Calculated properties

r2SCAN and r2SCAN+rVV10 run on HgO (P3221) (remark: signs depend on the cell's orientation) finished: ionic Pockels coefficient r11 = 1.32 pm/V, ionic Pockels coefficient r41 = -0.89 pm/V
r2SCAN run on AgPtIrO6 (P-31c) finished: √⟨u²⟩ per Cartesian component for Ag at 0 K = 0.038 Å, √⟨u²⟩ per Cartesian component for Pt at 0 K = 0.028 Å, √⟨u²⟩ per Cartesian component for Ir at 0 K = 0.028 Å, √⟨u²⟩ per Cartesian component for O at 0 K = 0.055 Å